We ran r2SCAN+rVV10 on rhodium cluster (n = 2) on a bare IrO2(110) substrate (lowest-energy 2D structure, lying flat) (remark: may include a change of the surface itself; the thin slab distorts) and found that its shortest Rh-Rh distance within the cluster is 2.50 Å, its shortest distance to a surface O atom is 1.95 Å, its net Bader charge on the cluster is 0.86 e, its net Hirshfeld spin moment on the cluster is 0.6 μB and its adhesion energy against the free cluster frozen in this shape (positive if bound) is 6.75 eV.